DFT results

1. Cs2SrMg2S4 (C2/m), +0.8% biaxial strain parallel to (001): HSE06 hybrid DFT theoretical electronic band gap 3.67 eV